Crystal & Case & Functional & Spin multiplicity of the lowest electronic state \\
\hline
gaseous HfCl2(NH2)⁻ & anion of: amidodichlorohafnium & ωB97M-V//ωB97X-D3(BJ) & 1 \\